Simulation summary

AgInTe (space group P4/nmm, #129) / DFT (r2SCAN) / ρ 6.70 g/cm³ / cohesion energy 2.64 eV/atom / electronic density of states at the Fermi level N(E_F) 0.05 per eV per atom
Zr3Cr4Ge4 (space group I4/mmm, #139) / DFT-PBEsol / ρ 7.38 g/cm³ / electronic density of states at the Fermi level N(E_F) 0.57 per eV per atom
K3Lu5O9 (space group P-31m, #162) / hybrid DFT (HSE06) / ρ 7.24 g/cm³ / energy relative to competing phases 69 meV/atom
CoCr2Se4 (space group Fd-3m, #227) / DFT (r2SCAN) / ρ 5.57 g/cm³ / energy relative to competing phases -31 meV/atom / cohesion energy 3.83 eV/atom
NbBC (space group Cmcm, #63) / DFT (r2SCAN) / ρ 6.77 g/cm³ / cohesion energy 7.11 eV/atom / electronic density of states at the Fermi level N(E_F) 0.22 per eV per atom
FeSBr (space group Pca21, #29) / r2SCAN+rVV10 / ρ 3.68 g/cm³ / energy relative to competing phases 102 meV/atom / cohesion energy 3.69 eV/atom
LiPt7 (space group Fm-3m, #225) / DFT (r2SCAN) / ρ 19.26 g/cm³ / energy relative to competing phases -37 meV/atom / cohesion energy 5.44 eV/atom / electronic density of states at the Fermi level N(E_F) 1.09 per eV per atom
BaGeP2 (space group I-42d, #122), no spin / DFT-PBE / ρ 4.28 g/cm³ / cohesion energy 3.74 eV/atom